SevenNet-0 (machine-learned potential) gives FeB-type hafnium monosilicide (+1.5% biaxial strain in the (001) plane) an elastic strain energy of 6.264 meV/atom and an avg. in-plane stress (+ = tension) of 3.793 GPa.
PET-OMAD-S (machine-learned potential) predicts that Zn2Cd2S3Se (P3m1, #156) (-3% biaxial strain in the (0001) plane) has an elastic strain energy of 14.40 meV/atom and an avg. in-plane stress (+ = tension) of -3.492 GPa.
rigid-ion Morse (force field) predicts that silicon(IV) oxide (SiO2) (P6222, #180) (+2% biaxial strain in the (10-10) plane, other dimensions held) has an elastic strain energy of 10.53 meV/atom and an avg. in-plane stress (+ = tension) of 5.887 GPa.
PBEsol predicts that Sr5Si3 (I4/mcm, #140) (+1.5% biaxial strain in the (001) plane) has an elastic strain energy of 2.580 meV/atom and an avg. in-plane stress (+ = tension) of 0.927 GPa.
PBE gives a sheet of BiTeI (+1.5% biaxial strain in its plane) an elastic strain energy of 2.588 meV/atom and a mean normal membrane stress (tension positive) of 0.481 N/m.
PBE gives Al5Cu3 (Pmm2, #25) (-0.75% uniaxial strain along [001]) (remark: doubtful) an elastic strain energy of 0.105 meV/atom.
PET-MAD-S 1.6 (machine-learned potential) gives Al4InScN6 (Cm, #8) (+1.5% biaxial strain in the (010) plane, other dimensions held) an elastic strain energy of 6.528 meV/atom and an avg. in-plane stress (+ = tension) of 5.835 GPa.
PBEsol predicts that HfGe2SiO8 (Pm, #6) (+1.6% biaxial strain in the (001) plane) has an elastic strain energy of 5.725 meV/atom and an avg. in-plane stress (+ = tension) of 5.886 GPa.
PW91 gives InGaP2 (P3m1) (-0.8% biaxial strain in the (0001) plane) an elastic strain energy of 1.368 meV/atom and an avg. in-plane stress (+ = tension) of -1.149 GPa.
PBEsol predicts that Cu2KRbO4 (Amm2, #38) (-0.8% biaxial strain in the (001) plane) has an elastic strain energy of 0.864 meV/atom and an avg. in-plane stress (+ = tension) of -0.786 GPa.
PET-OMat-S (machine-learned potential) gives Cr3SiO8 (Pmmm, #47) (+0.8% uniaxial strain along [001]) an elastic strain energy of 0.729 meV/atom and a uniaxial stress (tension positive) of 3.147 GPa.
PET-OMat-S (machine-learned potential) gives ordered Ge0.75Si0.25 (P-4m2, #115) (-1.5% uniaxial strain along [100]) an elastic strain energy of 2.030 meV/atom and a uniaxial stress (tension positive) of -1.899 GPa.
MACE-MPA-0 (machine-learned potential) gives NiPtFeMn (P4mm, #99) (-0.8% biaxial strain in the (110) plane) an elastic strain energy of 1.532 meV/atom and an avg. in-plane stress (+ = tension) of -2.337 GPa.
PBEsol predicts that ordered Ge1.5Si1.5N4 (Cc, #9) (+3% shear strain between [010] and [001]) has an elastic strain energy of 3.138 meV/atom and a shear stress τ of 2.909 GPa.
SevenNet-l3i5 (machine-learned potential) gives Ni3Cu3InBi (Pm) (+0.5% biaxial strain in the (001) plane) (remark: doubtful: it relaxed to a cell whose proportions differ from the given one's by over 8%) an elastic strain energy of 0.312 meV/atom and an avg. in-plane stress (+ = tension) of 0.663 GPa.
PBEsol gives Ni3PdGe2Si2 (Pm, #6) (+2.4% biaxial strain in the (100) plane, other dimensions held) (remark: doubtful) an elastic strain energy of 15.66 meV/atom.
SevenNet-0 (machine-learned potential) gives rutile CrO2 (P42/mnm) (+1.5% uniaxial strain along [001]) an elastic strain energy of 1.289 meV/atom and a uniaxial stress (tension positive) of 2.742 GPa.
PET-OMat-S (machine-learned potential) predicts that Cd4HgTe5 (R3m) (+1.6% biaxial strain in the (0001) plane) has an elastic strain energy of 3.836 meV/atom and an avg. in-plane stress (+ = tension) of 1.040 GPa.
PET-OMAD-S (machine-learned potential) gives tetragonal perovskite barium metatitanate (-0.5% biaxial strain in the (001) plane) an elastic strain energy of 0.552 meV/atom and an avg. in-plane stress (+ = tension) of -1.379 GPa.
r²SCAN gives ordered Sn0.5Ge0.5 (P63mc, #186) (+0.8% uniaxial strain along [11-20]) an elastic strain energy of 0.549 meV/atom and a uniaxial stress (tension positive) of 0.762 GPa.
PET-MAD-S 1.6 (machine-learned potential) predicts that Sc2In3GaN6 (Cm) (+2.4% biaxial strain in the (001) plane) has an elastic strain energy of 13.23 meV/atom and an avg. in-plane stress (+ = tension) of 6.019 GPa.
PBEsol predicts that ordered Sc0.5In0.5N (P4/mmm, #123) (+3% uniaxial strain along [001], other dimensions held) has an elastic strain energy of 8.765 meV/atom and a uniaxial stress (tension positive) of 7.762 GPa.
PBE gives Sn3GeSi2N8 (Pm, #6) (-2.25% biaxial strain in the (001) plane) an elastic strain energy of 10.79 meV/atom and an avg. in-plane stress (+ = tension) of -5.484 GPa.
r2SCAN+D3(BJ)-ATM gives Ti2AlCuO6 (R3, #146) (-2.25% biaxial strain in the (0001) plane) an elastic strain energy of 14.03 meV/atom and an avg. in-plane stress (+ = tension) of -10.68 GPa.